- Mo8Pd in I4/mmm: DFT-r2SCAN calculated band gap 0.00 eV
- Cl6SrTh in R-3, [11-20], [0001] shear strain component = +1.5%: DFT-HSE06 (remark: doubtful: the k-points may have missed a band edge, or a crossing of bands) calculated band gap 6.64 eV